compound & system & functional & remark & assigned motion's contribution to the vibrational band [%] \\
\hline
Si(100)-(2×1), with one H on each dimer atom & band of the rock of CH2 bonded to C and N (mixed with the rock of CH3 bonded to C; 3 modes per cell) at the reacting site after the step Si-H* + Hf(NEtMe)4 → Si-Hf(NEtMe)3* + HNEtMe, 1.2 nm² cell & r2SCAN+rVV10 & the product may have lower forms & 46 \\
OH-terminated α-cristobalite SiO$_2$(101) with 4.9 single Si-OH groups per nm² & band of the bend of OH bonded to Si (mixed with the motion of the slab's own bonds; the 3rd highest in wavenumber of 3 such; one mode per cell) at the reacting site after the step O-H* + HfCp(NMe2)3 → O-Hf(C5H5)(NMe2)2* + HNMe2, 1.6 nm² cell & r2SCAN+rVV10 & the product may have lower forms & 60 \\
GaN(0001) slab with its topmost Ga atoms present as 75% Ga–OH and 25% Ga–H$_2$O & band of the torsion of OH bonded to Ga (mixed with the Ga-O stretch of OH2 bonded to Ga; the 3rd highest in wavenumber of 4 such; 2 modes per cell), 1.0 nm² cell & r2SCAN+rVV10 & the slab has an unscreened polarization field & 58 \\
NH$_2$/NH-terminated β-Si$_3$N$_4$(0001) (6.0 NH$_2$ nm⁻², 6.0 NH nm⁻²) & band of the rock of NH2 bonded to Si (9 modes per cell), 1.5 nm² cell & r2SCAN+rVV10 & - & 77 \\
hydroxyl-covered (0001) face of alpha-Al$_2$O$_3$ with 15.3 bridged OH groups/nm² & band of the Al-O stretch of OH bonded to two Al and Hf (mixed with the motion of the slab's own bonds; skeletal bend at Al bonded to six O; one mode per cell) at the reacting site before the step O-HfCl3* + H2O → O-HfCl2(OH)* + HCl (earlier: HfCl4 binds at O-H and loses Cl as HCl), 1.4 nm² cell & r2SCAN+rVV10 & less sure, as it couples to atoms that were held & 36 \\
a-HfO$_2$ with 6.7 surface OH sites per nm² & band of the bend of OH bonded to Hf (mixed with the bend of OH bonded to two Hf; the higher in wavenumber of 2 such; one mode per cell), 1.2 nm² cell & r2SCAN+rVV10 & one small patch, and a learned potential made the glass & 58 \\
hydroxylated β-Ga$_2$O$_3$(010) surface with 5.8 terminal and 5.8 bridging OH groups per nm² & band of the Ga-O stretch of OH bonded to Ga (mixed with the antisymmetric Ga-O stretch of OH bonded to two Ga; the 2nd highest in wavenumber of 3 such; 2 modes per cell), 1.4 nm² cell & r2SCAN+rVV10 & noisy force constants; less sure, as it couples to atoms that were held & 56 \\